Task: estimate the HSE06 on r2SCAN geometries result for an O atom (bonded to 2 In and 2 Zn; 3.55 Å from the defect) at an O vacancy (charge +2; the missing O was bonded to 1 In, 1 Ga and 1 Zn; nearest metals Zn at 2.3 Å, In at 3.3 Å, Ga at 3.3 Å and In at 3.6 Å) in amorphous InGaZnO4 of low density (4.75 g/cm³) (remark: such values missed their lab check; a learned potential made the glass).
Answer: ¹⁷O quadrupole coupling constant (C_Q) -1.57 MHz